Calculated properties

NbVO5 (Pnma) was studied in r2SCAN+rVV10, where its mass per unit volume equals 3.24 g/cm³, its decomposition energy (negative if stable) equals 19 meV per atom and its cohesive energy per atom equals 6.43 eV/atom.